First-principles data

At the r2SCAN+rVV10 level, perovskite-phase SrZrO$_3$ with 1 indium and 1 tantalum co-substituted for zirconium in every 8 formula units (minimum-energy configuration among those examined, no residual stress, sp. gr. P-1) (remark: not checked against measurements) shows a mean bond length of In of 2.147 Å, a shortest bond of In of 2.118 Å, an effective coordination number of In of 5.9, a largest displacement of In from its ideal site of 0.00 Å and a largest displacement of O from its ideal site of 0.46 Å.